First-principles data

Y4In4O11 [P1] by r2SCAN meta-GGA → bulk modulus B 139 GPa
Ti3TaC4 [Pm-3m] by r2SCAN meta-GGA → bulk modulus B 286 GPa
Zn2SiO4 [R-3] by r2SCAN meta-GGA → bulk modulus B 138 GPa
CaCdSn [P-62m] by r2SCAN meta-GGA → bulk modulus B 48 GPa
BaPdSb2 [Cmcm] by r2SCAN meta-GGA → bulk modulus B 60 GPa
Mg2GaSbN4 [Pmn2_1] by r²SCAN+rVV10 → bulk modulus B 146 GPa
Nb7Fe6 [R-3m] by r2SCAN meta-GGA → bulk modulus B 179 GPa
IrN2 [P21/c] by r2SCAN meta-GGA → bulk modulus B 367 GPa; vs lab value: bulk modulus 428 GPa
MgCd7Se8 [F-43m] by r²SCAN+rVV10 → bulk modulus B 54 GPa
TiVPbC [P-3m1] by r2SCAN meta-GGA → bulk modulus B 124 GPa
elpasolite-type Rb2NaAlF6 by r2SCAN meta-GGA → bulk modulus B 50 GPa
InSe3 [P1] by r2SCAN meta-GGA → bulk modulus B 13 GPa
Ag3NiF6 [P2_1/c] by r²SCAN+U → bulk modulus B 77 GPa
maslovite (BiPtTe) by r²SCAN+rVV10 → bulk modulus B 100 GPa
BaLa2O4 [Pnma] by r2SCAN meta-GGA → bulk modulus B 88 GPa
CrWO4 [Cmmm] by r2SCAN meta-GGA → bulk modulus B 245 GPa